Simulation summary

Mg3Ir2Ag, slab model of the (110) surface, with a thickness of about 11 Å, orientation given in the ordered crystal's own axes / BEEF-vdW / electronic density of states near the Fermi level (within about 0.2 eV): 0.429 states/eV per atom
orthorhombic Sc2SbBi (Pbcm, no. 57), (010) surface, 7.2 Å thick / DFT (LDA) / electronic density of states near the Fermi level (within about 0.2 eV): 0.192 states/eV per atom
TaPt2 (I4/mmm), (001) surface, 12.6 Å film / HSEsol / electronic density of states near the Fermi level (within about 0.2 eV): 0.403 states/eV per atom
rhombohedral Zr3NbN4 (R-3m, no. 166), (11-20) surface, 8.0 Å thick / DFT (PBEsol) / electronic density of states near the Fermi level (within about 0.2 eV): 0.542 states/eV per atom
monoclinic ZrTe3 (P21/m, no. 11), two-dimensional (2D) nanosheet, 1L / r2SCAN+D3(BJ) / electronic density of states near the Fermi level (within about 0.2 eV): 0.265 states/eV per atom
tetragonal Sc5SiTe4 (I4/m, no. 87), (100) surface, 4.5 Å thick / hybrid DFT (HSE06) / electronic density of states near the Fermi level (within about 0.2 eV): 0.398 states/eV per atom
Pd2AuGa2 (P4/mbm) / r2SCAN+SOC / electronic density of states near the Fermi level (within about 0.2 eV): 0.281 states/eV per atom
tetragonal TaRh4Al5 (P4/mmm, no. 123), (110) surface, 4.2 Å thick / SG4 (remark: doubtful) / electronic density of states near the Fermi level (within about 0.2 eV): 0.515 states/eV per atom
hexagonal SrPdSb (P-6m2, no. 187), (11-20) surface, 9.1 Å thick / DFT (PBEsol) / electronic density of states near the Fermi level (within about 0.2 eV): 0.707 states/eV per atom
rhombohedral Sc4PtNi3 (R-3m, no. 166), (11-20) surface, 4.5 Å thick / DFT (PBEsol) (remark: doubtful) / electronic density of states near the Fermi level (within about 0.2 eV): 0.818 states/eV per atom
monoclinic Ta5Mo2 (C2/m, no. 12), (001) surface, 14.3 Å thick / DFT (r2SCAN) / electronic density of states near the Fermi level (within about 0.2 eV): 0.798 states/eV per atom
CdCoOS, (100) film, about 11 Å thick (on the ordered crystal's own axes) / BEEF-vdW / electronic density of states near the Fermi level (within about 0.2 eV): 0.461 states/eV per atom / DOS spin polarization near E_F: -44.40 % / maximum local spin moment: 2.205 Bohr magnetons
BaSrCuGe (R3m), (11-20) surface, 4.3 Å film / DFT (LDA) / electronic density of states near the Fermi level (within about 0.2 eV): 0.708 states/eV per atom
TaPd6Cu5, slab model of the (010) surface, thickness ≈ 12 Å, indexed as {110} in the underlying tetragonal cell, Au substituted for the outermost Cu / DFT (r2SCAN) / electronic density of states near the Fermi level (within about 0.2 eV): 0.324 states/eV per atom
NbW2 (Cmmm), (100) surface, 9.5 Å film / SOGGA / electronic density of states near the Fermi level (within about 0.2 eV): 0.878 states/eV per atom
tetragonal Ca5Au4In (P4/mmm, no. 123), (101) surface, 10.5 Å thick / DFT (LDA) / electronic density of states near the Fermi level (within about 0.2 eV): 0.682 states/eV per atom
hexagonal CaY2Cu6 (P6/mmm, no. 191), (10-10) surface, 18.8 Å thick / DFT (r2SCAN) (remark: doubtful) / electronic density of states near the Fermi level (within about 0.2 eV): 0.600 states/eV per atom
tetragonal La4HfAs5 (I4, no. 79), (100) surface, 14.1 Å thick / optB88-vdW / electronic density of states near the Fermi level (within about 0.2 eV): 0.251 states/eV per atom
rhombohedral AgCu3Al3 (R3m, no. 160) / DFT (LDA) / electronic density of states near the Fermi level (within about 0.2 eV): 0.299 states/eV per atom
Au5Cu, slab model of the (100) surface, thickness of about 10 Å, with substitution of the outermost Au by Li / DFT (r2SCAN) (remark: doubtful) / electronic density of states near the Fermi level (within about 0.2 eV): 0.291 states/eV per atom
ScAs, slab model of the (001) surface, roughly 14 angstroms thick / r2SCAN+SOC / electronic density of states near the Fermi level (within about 0.2 eV): 0.095 states/eV per atom
V3C (Pmmn) / hybrid DFT (HSE06) / electronic density of states near the Fermi level (within about 0.2 eV): 0.385 states/eV per atom
tetragonal CaCuPtGe2 (I-4m2, no. 119), (100) surface, 8.4 Å thick / OFR2 / electronic density of states near the Fermi level (within about 0.2 eV): 0.474 states/eV per atom
orthorhombic UReB4 (Cmmm, no. 65), (010) surface, 9.3 Å thick / DFT (r2SCAN) / electronic density of states near the Fermi level (within about 0.2 eV): 0.627 states/eV per atom
MnSi2 (I4/mmm), (001) surface, 3.7 Å film / DFT (PBEsol) / electronic density of states near the Fermi level (within about 0.2 eV): 0.751 states/eV per atom / DOS spin polarization near E_F: -13.90 % / maximum local spin moment: 2.499 Bohr magnetons / magnetocrystalline anisotropy per atom (positive favours an easy axis over an easy plane): 0.137 meV per atom / MAE per unit area of the film (positive for easy axis): 0.699 mJ/m² / element-resolved orbital moment for the most magnetic element: 0.015 Bohr magnetons
Au4GaSnSb2 (I4/mmm), (100) surface, 8.4 Å film / DFT (LDA) / electronic density of states near the Fermi level (within about 0.2 eV): 0.462 states/eV per atom
tetragonal Ti5AlSb2 (I4/mcm, no. 140), (101) surface, 9.2 Å thick / HISS / electronic density of states near the Fermi level (within about 0.2 eV): 0.471 states/eV per atom
TiPdIn, slab model of the (10-10) surface, thickness of about 8 Å, with substitution of the outermost In by Ga / optB88-vdW / electronic density of states near the Fermi level (within about 0.2 eV): 0.965 states/eV per atom
orthorhombic Zr2Ni2In (Cmmm, no. 65) / BEEF-vdW / electronic density of states near the Fermi level (within about 0.2 eV): 0.731 states/eV per atom
cubic RhPtNiGa (F-43m, no. 216) / DFT (r2SCAN) / electronic density of states near the Fermi level (within about 0.2 eV): 0.981 states/eV per atom / Fermi-surface average of v_F: 2.089 10⁵ m/s / DOS spin polarization near E_F: -82.29 % / maximum local spin moment: 0.829 Bohr magnetons
In3Te (P4/mmm), (110) surface, 11.1 Å film / HSE03 (remark: doubtful) / electronic density of states near the Fermi level (within about 0.2 eV): 0.304 states/eV per atom
GdB2, slab model of the (11-20) surface, thickness of about 8 Å, with substitution of the outermost Gd by Hf / hybrid DFT (HSE06) / electronic density of states near the Fermi level (within about 0.2 eV): 0.400 states/eV per atom / DOS spin polarization near E_F: -8.22 % / maximum local spin moment: 7.092 Bohr magnetons